| Formula | Symmetry | Case | Theory | Result |
|---|---|---|---|---|
| ordered In₀.₂₅Ga₀.₂₅Al₀.₅Sb₀.₅As₀.₅ | Cm | ε_[010] = +3.6%, uniaxial | GGA-PBEsol | volume 27.4 Å³ per atom |
| Zn₃CaS₂Se₂ | Amm2 | - | DFT-LDA | formation energy -1.00 eV per atom |
| Cs₂GeF₂Cl₄ | I4/mmm | (001) in-plane biaxial strain of +3% | r²SCAN | lowest optical phonon at the zone centre (negative if imaginary) -25.20 cm⁻¹; mean electronic relative permittivity 2.385; long-wavelength refractive index (mean over directions) 1.544; birefringence (extraordinary less ordinary index) -0.058 |
| ordered Sc₀.₅Al₀.₅N | P4mm | - | PET-OMat-S (machine-learned potential) | formation energy -1.50 eV per atom |
| ordered In₀.₅Al₀.₅Se | I4/mcm | - | GGA-PBEsol | elastic Debye temperature 246.0 K |
| ordered Al₁.₅In₀.₅SiO₅ | Pnn2 | - | r2SCAN0 | computed smallest direct gap 7.100 eV |
| Cu2B2S3Se | C2 | +2% biaxial strain in the (001) plane | HSE | computed band gap 2.66 eV |
| AuPtLa₂ | R-3m | - | HSE | density of states within about 0.2 eV of the Fermi level 0.495 states/eV per atom; mean Fermi velocity 5.257 10⁵ m/s; shear modulus (Hill average) 21.38 GPa; Young's modulus (Hill average) 57.65 GPa; elastic constant C11 92.12 GPa; elastic constant C12 43.41 GPa |